| formula | system | theory | remark | result |
|---|---|---|---|---|
| F adatom overlayer on Rh(100) | 1.16 nm² cell | RPBE//rev-vdW-DF2 | a forced packing, past saturation | mean formation energy per adsorbate at 18.9 per nm², against F2(g) -1.45 eV |
| an adlayer of Cp on Ir(100) | 1.19 nm² cell | RPBE//rev-vdW-DF2 | not checked against measurements | average formation energy per adsorbate at a coverage of 0.8 nm⁻², relative to gas-phase CH4 and H2 4.80 eV; average formation energy per adsorbate at a coverage of 1.7 nm⁻², relative to gas-phase CH4 and H2 4.89 eV; average formation energy per adsorbate at a coverage of 2.5 nm⁻², relative to gas-phase CH4 and H2 5.12 eV; average formation energy per adsorbate at a coverage of 3.4 nm⁻², relative to gas-phase CH4 and H2 5.25 eV |
| CH3CH(CH2)CH3 adlayer on the Al/Cu-terminated (101) surface of θ-CuAl2 | 1.41 nm² cell | RPBE//rev-vdW-DF2 | not checked against measurements; at best metastable in rev-vdW-DF2; may be far too high, as forms that rebuild the surface were set aside | average formation energy per adsorbate at a coverage of 7.1 nm⁻², relative to gas-phase CH4 and H2 6.04 eV |
| an adlayer of atomic F on Al/Cu-terminated η2-CuAl(001) (axes b < c < a) | 1.23 nm² cell | optB88-vdW//rev-vdW-DF2 | not checked against measurements; the surface itself rearranges; may be far too high, as forms that rebuild the surface were set aside | mean formation energy per adsorbate at 8.1 per nm², against F2(g) -4.48 eV |
| an adlayer of CHC on Al-terminated Ni2Al3(10-11) | 1.21 nm² cell | rev-vdW-DF2 | not checked against measurements; the surface itself rearranges; at best metastable in rev-vdW-DF2 | average formation energy per adsorbate at a coverage of 9.1 nm⁻², relative to gas-phase CH4 and H2 3.58 eV; average formation energy per adsorbate at a coverage of 10.8 nm⁻², relative to gas-phase CH4 and H2 3.86 eV |
| an adlayer of MoCp on Si-terminated Mo5Si3(110) | 1.68 nm² cell | r2SCAN+rVV10//rev-vdW-DF2 | not checked against measurements; a forced packing, past saturation | adsorbate formation energy averaged over the layer, 6.0 nm⁻², with chemical potentials set by Mo(s), CH4(g) and H2(g) 7.14 eV |
| CH3O on RuAl(110) with mixed Al/Ru termination | 1.01 nm² cell | optB88-vdW//rev-vdW-DF2 | not checked against measurements; the surface itself rearranges; at best metastable in rev-vdW-DF2; may be far too high, as forms that rebuild the surface were set aside | mean formation energy per adsorbate at 12.8 per nm², referenced to CH4(g), H2O(g) and H2(g) 1.28 eV |
| CN adlayer on Al-terminated D0_23 ZrAl3(110) | 1.47 nm² cell | RPBE//rev-vdW-DF2 | not checked against measurements; the surface itself rearranges | mean formation energy per adsorbate at 4.1 per nm², referenced to CH4(g), NH3(g) and H2(g) 2.63 eV; mean formation energy per adsorbate at 6.8 per nm², referenced to CH4(g), NH3(g) and H2(g) 2.79 eV; mean formation energy per adsorbate at 8.2 per nm², referenced to CH4(g), NH3(g) and H2(g) 2.81 eV |
| CN adlayer on Al-terminated NiAl(100) | 1.0 nm² cell | rev-vdW-DF2 | not checked against measurements; the surface itself rearranges; at best metastable in rev-vdW-DF2 | mean formation energy per adsorbate at 10.0 per nm², referenced to CH4(g), NH3(g) and H2(g) 2.36 eV; mean formation energy per adsorbate at 12.1 per nm², referenced to CH4(g), NH3(g) and H2(g) 2.69 eV |
| an adlayer of NH2 on Si/Ti-terminated Ti5Si3(0001) | 1.44 nm² cell | r2SCAN+rVV10//rev-vdW-DF2 | not checked against measurements; run without spin, with rev-vdW-DF2's change with spin added; the program warned about an electronic state | average formation energy per adsorbate at a coverage of 0.7 nm⁻², relative to gas-phase NH3 and H2 -1.66 eV; average formation energy per adsorbate at a coverage of 2.8 nm⁻², relative to gas-phase NH3 and H2 -1.41 eV; average formation energy per adsorbate at a coverage of 4.2 nm⁻², relative to gas-phase NH3 and H2 -1.14 eV; average formation energy per adsorbate at a coverage of 6.9 nm⁻², relative to gas-phase NH3 and H2 -0.84 eV; average formation energy per adsorbate at a coverage of 8.3 nm⁻², relative to gas-phase NH3 and H2 -0.72 eV; average formation energy per adsorbate at a coverage of 9.7 nm⁻², relative to gas-phase NH3 and H2 -0.60 eV |
| an adlayer of CH3O on Co/Si-terminated CoSi2(110) | 1.21 nm² cell | optB88-vdW//rev-vdW-DF2 | not checked against measurements; the surface itself rearranges; at best metastable in rev-vdW-DF2; lies above a mixture of thinner and denser layers in rev-vdW-DF2; may be far too high, as forms that rebuild the surface were set aside | mean formation energy per adsorbate at 12.4 per nm², referenced to CH4(g), H2O(g) and H2(g) 0.84 eV |